Within DFT-PBEsol, a film with its surfaces parallel to the (11-20) planes of FePtO2 (film thickness ~8 Å, plane indexed on the ordered lattice, Co replacing the outermost Fe atoms) is found to have an average nearest-neighbor distance ⟨dNN⟩ of 1.913 Å, a thickness t measured between outermost atomic centres of 7.063 Å and a nearest-neighbour distance from a substitution site to the rest of the slab of 1.876 Å.

Within DFT-r2SCAN, the (001) facet of Ga4CoCa [Pmma] (20.3 Å thick layer) is found to have an average nearest-neighbor distance ⟨dNN⟩ of 2.518 Å, a slab thickness between the outermost nuclei of 18.74 Å and a smallest interatomic separation of 2.281 Å.

Within DFT-r2SCAN, Zn7HgSe8 [Pm] is found to have a lattice constant a of 7.022 Å, a lattice parameter b of 4.043 Å and a lattice parameter c of 13.45 Å.

An indium dopant on a gallium site (site 2 of 4) in AlGa4P3Sb2 [Cm] (1 of 12 replaced) was studied in DFT-PBEsol, where its energy of substitution equals 0.45 eV.